When V2O5 (Pmmn) is measured, the refractive index is 2.42. According to r2SCAN+U with independent particles and HSE06's gap, at long wavelengths, B-V2O5 [C2/c] (gap: HSE06, wavelength: 248, thickness: 500) has a n(0) (IPA) of 2.72 and a long-wavelength birefringence in the independent-particle approximation of 0.443. At the HSE06 hybrid DFT level, Al3N5ZnZr [R3m] (temperature: 300) shows a BTE-calculated κ_latt in the direction of easiest heat flow at room temperature (DFT-HSE06) of 38.18 W/(m K), an average lattice thermal conductivity without isotope scattering at room temperature from the Boltzmann transport equation using HSE06 of 29.38 W/(m K), a proportion of heat-carrying phonon scattering due to 4-phonon interactions at room temperature (Peierls-Boltzmann equation, HSE06 hybrid functional) of 5.4 %, a mean free path above which phonons carry half of the heat at room temperature (Boltzmann transport, HSE06) of 34.5 nm, a lattice contribution to the a-axis thermal conductivity at room temperature (HSE06 + BTE) of 38.18 W/(m K) and a HSE06-BTE κl ∥ b at room temperature of 38.18 W/(m K).